Computed values

ZrMo2Ga4 (space group I4/mmm) was studied in r²SCAN-L, where its ΔE_f equals -0.28 eV/atom.
Within PBEsol, CsLiPbSe2 (001) (space group C2/m) (9.8 Å film) is found to have a surface energy σ of 0.12 J/m2.
Within PBEsol, ZrVAg (space group P4/nmm) is found to have a mean atomic volume of 17.2 Å³/atom.
Nb4Co3Rh (space group Fmm2) was studied in HSE06 (remark: doubtful: it includes the strain energy of another functional's geometry), where its mixing energy relative to NbRh and NbCo in the Pmma structure equals 30.05 meV/atom.
Within PBEsol, SrCuO4 (space group P-1) is found to have a bulk elastic modulus of 69 GPa.
Ba2IrCuS6 (space group I4/m) was studied in LDA, where its theoretical E_g equals 0.00 eV.
Cobalt incorporated on the vanadium sublattice in A15 V3Pd (space group Pm-3n) (1 in 24) was studied in HSE06, where its D(E) averaged from about 0.4 eV below to about 0.4 eV above E_F equals 0.819 states/eV per atom.
Within PBEsol, gadolinium incorporated on the niobium sublattice in NbO (space group Pm-3m) (1 in 12) is found to have a lattice constant a of 4.230 Å, a mean distance between the dopant and its 4 nearest neighbours of 2.224 Å and a change in cell volume per atom of 2.784 %.
Ag3Al7 (space group C2/m) was studied in HSE06 (remark: doubtful: it includes the strain energy of another functional's geometry), where its ΔE_f equals 0.00 eV/atom.
Ti3TaIn2 (11-20) (space group P-3m1) (9.3 Å film) was studied in HSE06, where its D(E) averaged from about 0.2 eV below to about 0.2 eV above E_F equals 0.677 states/eV per atom.
A 2D slab of Sc4C2F3 (space group P-3m1) (2 layers) was studied in BEEF-vdW, where its theoretical E_g equals 0.00 eV.
Within PBEsol, MgCd4Se5 (space group I-4) is found to have a theoretical E_g of 0.89 eV.
Gold incorporated on the silver sublattice in SrAg2Al3 (space group P6/mmm) (1 in 12) was studied in r2SCAN, where its D(E) averaged from about 0.4 eV below to about 0.4 eV above E_F equals 0.261 states/eV per atom.
CdAt2 (space group R-3m) was studied in r²SCAN+D3(BJ), where its mean atomic volume equals 39.0 Å³/atom.
Hydrogen incorporated on the nitrogen sublattice in Ti2InN MAX phase (1 in 8) was studied in SG4, where its energy of substitution equals 3.78 eV.
The (10-11) surface of Ni2AgSn4 (space group R-3m) (10.9 Å film) was studied in HSE12s, where its theoretical E_g equals 0.00 eV.